Simulation summary

| formula | symmetry | case | theory | calculated band gap Eg [eV] |
|---|---|---|---|---|
| ZrAuAg2 intermetallic | I-4m2 | - | r2SCAN | 0.00 |
| Al4As5B | R3m | - | TASK | 0.94 |
| TiCo2Al intermetallic | Fm-3m | with the lattice vectors of TiAg2Al | PBEsol | 0.00 |
| C4Si3Zr | P-4m2 | - | AK13 | 1.23 |